First-principles data

[optB88-vdW] Sc₃ZrGe₂C₂ in P3m1, no. 156, Hf_Sc (site 1 of 3), 1 in 12: electronic density of states near the Fermi level (within about 0.4 eV) = 0.281 states/eV per atom
[r2SCAN+D3(BJ)] HfTi₄Te₁₀ in P3̄m1, no. 164: electronic density of states near the Fermi level (within about 0.4 eV) = 0.447 states/eV per atom
[HSE12s] VMo₃Ge₅Si₃ in Pm, no. 6, neutral vanadium antisite on the molybdenum site (site 1 of 3), 24-atom cell: electronic density of states near the Fermi level (within about 0.4 eV) = 0.277 states/eV per atom
[DFT-PBEsol] V₃Co₁₃ in Amm2, no. 38 (remark: doubtful): electronic density of states near the Fermi level (within about 0.4 eV) = 1.284 states/eV per atom, maximum spin magnetic moment on a single atom = 1.358 μ_B
[DFT-PBEsol] AgRh₅Se₈ in F4̄3m, no. 216, Te_Se (next to 4 Rh), 12.5% Te: electronic density of states near the Fermi level (within about 0.4 eV) = 0.517 states/eV per atom
[vdW-DF3-opt2] LaNi₂Al₅ in Immm, no. 71: electronic density of states near the Fermi level (within about 0.4 eV) = 0.351 states/eV per atom
[DFT (LDA)] Pd₂NiAu in P4/mmm, no. 123, Hg_Au, 1 in 8: electronic density of states near the Fermi level (within about 0.4 eV) = 1.234 states/eV per atom, total spin magnetic moment of the cell = 9.3 μ_B, maximum spin magnetic moment on a single atom = 0.745 μ_B
[DFT-PBEsol] Sc₃Si₂ in P4/mbm, no. 127: electronic density of states near the Fermi level (within about 0.4 eV) = 0.934 states/eV per atom
[DFT-r2SCAN] La₂YSb₂ in P4/mbm, no. 127, Sn_Sb, 1 in 16: electronic density of states near the Fermi level (within about 0.4 eV) = 0.810 states/eV per atom
[r2SCAN+SOC] ZrTa₂Si₂ in P4/mbm, no. 127, Hf_Zr, 1 in 6: electronic density of states near the Fermi level (within about 0.4 eV) = 0.278 states/eV per atom
[mBEEF] HfPd14Ag in P4/mmm, neutral Pd vacancy (site 2 of 5), 32-atom cell: electronic density of states near the Fermi level (within about 0.4 eV) = 1.031 states/eV per atom
[GFN1-xTB (tight binding)] ZrS in P4/nmm, Mg substituting for Zr, 12.5% Mg: electronic density of states near the Fermi level (within about 0.4 eV) = 3.275 states/eV per atom
[MS1] NbPd₆Zn in P4/mmm, no. 123, neutral V_Zn, 32-atom cell: electronic density of states near the Fermi level (within about 0.4 eV) = 0.629 states/eV per atom
[DFT-r2SCAN] TaSn₂Pt₂Se₁₀ in P3̄m1, no. 164, neutral Fᵢ, 45-atom cell: electronic density of states near the Fermi level (within about 0.4 eV) = 0.143 states/eV per atom
[r2SCAN+rVV10] A15 V₃Ir: electronic density of states near the Fermi level (within about 0.4 eV) = 0.697 states/eV per atom
[HSE12s] YRh₃B₂ in P6/mmm, no. 191, Ga_B, 1 in 12 (remark: doubtful: this method may have relaxed the cell to another structure than the given one): electronic density of states near the Fermi level (within about 0.4 eV) = 0.263 states/eV per atom